CsK4BaMg8Ga8(NO)F48·2H2O (P1) / r2SCAN / shear modulus 34 GPa / Young's modulus 84 GPa
Fe2P3O10Cl (C2) / r2SCAN / bulk modulus 22 GPa